DFT results

With r2SCAN + one-dimensional multiphonon theory with HSE06 coupling, we obtain for interstitial B in monoclinic HfO2 [P21/c] (net spin 0 μB at charge +1 and 1 μB at charge 0) (remark: one charge is never the lowest (negative U); from an extrapolated curve; near or past the s-wave limit, so it only shows fast capture; such values missed their lab check badly, and real capture can be far faster) a direct NMP electron capture cross section, 300 K, charge state +1 of 4.4e-14 cm².